Simulation summary

crystal; space group; system; theory; result
B1 C1 Li2; P-6m2; spin-orbit: if heavy; phonons alone in r2SCAN, at 300 K; "resistivity due to electron-phonon scattering at room temperature 9.64 μΩ cm; electronic mean free path ℓ at room temperature from r²SCAN, with any spin–orbit coupling correction included 20.9 nm"
bismuth iodate sulfate; P21/c; -; DFT (r2SCAN); theoretical band-gap energy 3.71 eV
O6 Ru1 Ti1 Y1; C2/m; -; DFT (r2SCAN); K0 166 GPa
nitrosonium hexafluorophosphate; P1; -; HSE06+D3; net magnetization 0.00 Bohr magnetons per atom